Calculated properties

Task: estimate the r²SCAN + T-matrix and Boltzmann transport result for Er substituting for C in 4H-SiC (4H polytype, C k site, charge state +3, off-site Er resembling an interstitial-vacancy pair, free-carrier scattering neglected, defect concentration 1×10²⁰ cm⁻³, directionally averaged) (remark: this method missed its lab check on dopants that give free carriers; the defect's scattering is probably a little low).
Answer: phonon thermal conductivity degradation (T = 300 K) 78 % and 300 K thermal resistivity rise due to defects 8.4 m K/kW

Q: What does r²SCAN + T-matrix and Boltzmann transport give for a W interstitial in diamond (C) (electrically neutral, 1x10^20 defects/cc) (remark: this method missed its lab check)?
A: The phonon thermal conductivity degradation (T = 300 K) is 86 % and the 300 K thermal resistivity rise due to defects is 2.6 m K/kW.

Q: What does r²SCAN + T-matrix and Boltzmann transport give for Ge substituting for Ga in GaP (defects of charge +1 at 1 × 10²⁰ cm⁻³, no scattering by free electrons or holes) (remark: this method missed its lab check on dopants that give free carriers; the defect's scattering is probably a little low)?
A: The phonon thermal conductivity degradation (T = 300 K) is 7.5 % and the 300 K thermal resistivity rise due to defects is 0.78 m K/kW.

Task: estimate the PBEsol (partly with r²SCAN force constants) + T-matrix and Boltzmann transport result for a H interstitial in Si (defects of charge -1 at 1 × 10²⁰ cm⁻³, no scattering by free electrons or holes) (remark: the same calculation in r2SCAN missed its lab check on dopants that give free carriers; from a small supercell, whose images affect the defect strongly).
Answer: phonon thermal conductivity degradation (T = 300 K) 25 % and 300 K thermal resistivity rise due to defects 2.5 m K/kW